According to PBEsol ΔSCF on r²SCAN+rVV10 geometries, an O atom (in ClMoO2; bonded to Mo; accepting an H bond from O) of the adsorbed product of the step O-H* + MoO2Cl2 → O-MoO2Cl* + HCl on (001)-oriented anatase TiO$_2$ after surface hydroxylation (4.7 × 10¹⁴ terminal OH groups/cm²) (θ = 0.78 nm⁻²) (remark: its lab check passed, but had no case like this; the real surface's full reconstruction is left out; the product may have lower forms) has an O 1s core ionization energy (relative to the vacuum level of the surface with no adsorbate, calibrated using one experimental peak) of 537.01 eV and an O 1s chemical shift referenced to the substrate's own O 1s line of 1.32 eV.